Simulation summary

| crystal | space group | system | functional | result |
|---|---|---|---|---|
| Al3P2As | I-4m2, #119 | using the Ga3P2As cell parameters | HSE06@PBE | computed Eg 2.10 eV |
| TiBiO3 (titanium bismuth oxide) | Pm-3m, #221 | - | PW91 | average DOS within approximately ±0.2 eV of the Fermi level 0.508 states/eV per atom; maximum site-projected spin moment 0.000 μB |